formula	symmetry	system	method	result	experiment
MgRu4Al7	C2	-	r²SCAN	volume 14.0 Å³/atom	-
Ta2Si	I4/mcm	-	r²SCAN	density 13.48 g/cm³; cohesive energy 7.47 eV/atom; states at Fermi level 0.474 per eV per atom	density 13.554 g/cm³ (X-ray)
rhombohedral MgCaS2	R-3m	-	r2SCAN with spin-orbit coupling	linear coefficient of the conduction edge's spin splitting in r2SCAN 0.00 eV Å; share of Rashba's pattern in the conduction edge's spins in r2SCAN 0.00 %; valley splitting of the valence edge in r2SCAN 0.000 meV	-
orthorhombic TiBa2O4	Pnma	-	HSE06	calculated band gap 5.74 eV	-
monoclinic Al3W	C2/m	(40-1) facet	r²SCAN	surface energy 2.05 J/m2	-
tetragonal Pt2FeHf	I4/mmm	-	r²SCAN	volume 15.6 Å³/atom	-
hexagonal IrRe3ZrY	P63mc	(11-20) facet	r²SCAN	work function 4.04 eV	-
Hf6Ge7Se7	I4/mmm	-	r2SCAN+rVV10	mean surface energy of the equilibrium shape 0.71 J/m²; share of the equilibrium shape on its main form of face 56 %; flatness of the equilibrium shape 2.97; elongation of the equilibrium shape 1; sphericity of the equilibrium shape 0.76; formation energy of a 5 nm particle -0.827 eV per atom	-
NH4RbAg2Cd2I8	P222	-	r2SCAN+rVV10	formation energy -0.65 eV/atom	-
Zr2CTe	P63/mmc	-	r²SCAN	density 7.33 g/cm³; energy above competing phases -29 meV/atom; cohesive energy 6.37 eV/atom; states at Fermi level 0.21 per eV per atom	-
cubic Al2CuRh	Fm-3m	-	r2SCAN+rVV10	density 7.01 g/cm³; energy above competing phases 80 meV/atom; cohesive energy 5.02 eV/atom; states at Fermi level 0.33 per eV per atom	-
Nd3Cu2Hf(PO4)(SO4)3(TeO3)4	P1	-	HSE06	formation energy -1.94 eV/atom	-